## C20H8F12N2O8Ru2 in P-1
r2SCAN+rVV10 results
electric field gradient (EFG) Vzz at nitrogen nuclei: -6.99 ×10²¹ V/m²
N-site field-gradient asymmetry parameter: 0.24
unsigned quadrupole coupling constant (QCC) of N: 3.45 MHz
frequency of the uppermost N NQR line: 2.80 MHz
electric field gradient (EFG) Vzz at ruthenium nuclei: 7.04 ×10²¹ V/m²
Ru-site field-gradient asymmetry parameter: 0.20

## Ca3Cu3Si in C2/m
r2SCAN results
electric field gradient (EFG) Vzz at silicon nuclei: 0.58 ×10²¹ V/m²
Si-site field-gradient asymmetry parameter: 0.62